Computed values

* YNi$_2$GeP (I4mm): PBEsol elastic tensor component C$_{33}$ 233.7 GPa, elastic tensor component C$_{44}$ 91.07 GPa, polycrystalline Poisson's ratio ν (Hill average) 0.281, polycrystalline P-wave velocity 5.920 km/s, v$_t$ (polycrystal) 3.270 km/s, Θ$_D$ (elastic) 444.0 K